With harmonic transition-state theory on rev-vdW-DF2, we obtain for the reaction MoO(OH)Br2* → MoOBr2* + OH* on Mo(321) (remark: this method missed its lab check on barriers; a pose with a barely broken bond is lower; further bonds break past the saddle) a log10 of the backward rate constant in s⁻¹ (300 °C, per site at unit coverages) of 6.3.